Calculated properties

amorphous In-Ga-Zn-O (In:Ga:Zn = 2:1:1), O atom (neighbours Ga at 2.01 Å (which has 4 O), In at 2.14 Å (6 O), In at 2.23 Å (5 O), In at 2.35 Å (6 O); 2.87 Å from the defect) at an O vacancy (charge +1; the missing O was bonded to 1 In, 1 Ga and 1 Zn; nearest metals Ga at 1.8 Å, In at 2.3 Å, Zn at 2.6 Å, Ga at 3.4 Å and Zn at 3.5 Å)
functional: HSE06 on r²SCAN geometries
remark: a learned potential made the glass; it may ionize in a larger cell; this form is never the stable one in HSE06
net s spin on the atom (in its PAW sphere): 0.007 electrons
net p spin on the atom (in its PAW sphere): 0.035 electrons

non-crystalline In-Ga oxide of metal composition In:Ga = 1:5, H atom (neighbours Ga at 1.66 Å (which has 3 O), Ga at 1.71 Å (4 O); nearest O at 2.46 and 2.63 Å) at an O vacancy holding one H (charge 0; as H on metal; the missing O was bonded to 3 Ga; nearest metals Ga at 1.8 Å, Ga at 1.9 Å, Ga at 2.2 Å, Ga at 3.3 Å and In at 3.9 Å)
functional: HSE06 on r²SCAN geometries
remark: a learned potential made the glass; the structure isn't a minimum in HSE06; this form is never the stable one in HSE06
net s spin on the atom (in its PAW sphere): 0.002 electrons

amorphous In-Ga-Zn-O (In:Ga:Zn = 3:2:1), O atom (neighbours Zn at 1.98 Å (which has 4 O), In at 2.11 Å (6 O), In at 2.11 Å (6 O), In at 2.54 Å (7 O); 2.55 Å from the defect) at interstitial H (charge 0; as H on metal; nearest metals Zn at 1.7 Å, Zn at 2.3 Å, Ga at 2.9 Å, Ga at 3.2 Å and Ga at 3.3 Å)
functional: r2SCAN
remark: a learned potential made the glass; the structure isn't a minimum in HSE06; this form is never the stable one in HSE06
net s spin on the atom (in its PAW sphere): 0.006 electrons
net p spin on the atom (in its PAW sphere): 0.096 electrons

low-density a-InGaZnO₄ model with ρ = 4.75 g·cm⁻³, In atom (neighbours O at 2.09, 2.09, 2.10 and 2.24 Å; nearest metal Ga at 3.09 Å; 1.73 Å from the defect) at an O vacancy (charge +1; the missing O was bonded to 1 In and 2 Ga; nearest metals In at 1.7 Å, Ga at 1.8 Å, Ga at 2.3 Å, Ga at 3.2 Å and Ga at 3.6 Å)
functional: LAK on r²SCAN geometries
remark: a learned potential made the glass; this form is never the stable one in HSE06
net s spin on the atom (in its PAW sphere): 0.055 electrons
net p spin on the atom (in its PAW sphere): 0.045 electrons
net d spin on the atom (in its PAW sphere): 0.008 electrons

non-crystalline Ga-Zn oxide of metal composition Ga:Zn = 5:1, Ga atom (neighbours O at 1.83, 1.85, 1.87 and 1.89 Å; nearest metal Ga at 3.07 Å; 4.64 Å from the defect) at an O vacancy (charge +1; the missing O was bonded to 3 Ga; nearest metals Ga at 1.8 Å, Ga at 1.9 Å, Ga at 2.5 Å, Zn at 3.1 Å and Ga at 3.4 Å)
functional: HSE06 on r²SCAN geometries
remark: a learned potential made the glass; this form is never the stable one in HSE06
net s spin on the atom (in its PAW sphere): 0.003 electrons
net p spin on the atom (in its PAW sphere): 0.004 electrons
net d spin on the atom (in its PAW sphere): 0.001 electrons

non-crystalline In-Zn oxide of metal composition In:Zn = 1:2, O atom (neighbours Zn at 1.96 Å (which has 4 O), Zn at 2.02 Å (4 O), Zn at 2.02 Å (5 O), In at 2.16 Å (5 O); 2.48 Å from the defect) at interstitial H (charge 0; as H on metal; nearest metals Zn at 1.7 Å, In at 2.1 Å, In at 2.5 Å, Zn at 2.9 Å and Zn at 3.0 Å)
functional: HSE06 on r²SCAN geometries
remark: a learned potential made the glass; the structure isn't a minimum in HSE06; this form is never the stable one in HSE06
net s spin on the atom (in its PAW sphere): 0.005 electrons
net p spin on the atom (in its PAW sphere): 0.130 electrons

amorphous Ga-Zn oxide (Ga:Zn = 1:1), Ga atom (neighbours O at 1.87, 1.92, 1.95, 1.95 and 1.97 Å; nearest metal Ga at 2.87 Å; 4.58 Å from the defect) at an O vacancy (charge +1; the missing O was bonded to 3 Ga; nearest metals Ga at 1.6 Å, Ga at 1.9 Å, Ga at 2.7 Å, Zn at 3.2 Å and Zn at 3.2 Å)
functional: LAK on r²SCAN geometries
remark: a learned potential made the glass; this form is never the stable one in HSE06
net s spin on the atom (in its PAW sphere): 0.001 electrons
net p spin on the atom (in its PAW sphere): 0.002 electrons
net d spin on the atom (in its PAW sphere): 0.001 electrons

Ga₂O₃ (amorphous), Ga atom (neighbours O at 1.92, 1.93, 1.94, 1.96 and 2.01 Å; nearest metal Ga at 2.92 Å; 5.17 Å from the defect) at an O vacancy (charge +1; the missing O was bonded to 3 Ga; nearest metals Ga at 1.9 Å, Ga at 2.4 Å, Ga at 3.0 Å, Ga at 3.2 Å and Ga at 3.7 Å)
functional: HSE06 on r²SCAN geometries
remark: a learned potential made the glass; this form is never the stable one in HSE06
net s spin on the atom (in its PAW sphere): 0.004 electrons
net p spin on the atom (in its PAW sphere): 0.003 electrons
net d spin on the atom (in its PAW sphere): 0.001 electrons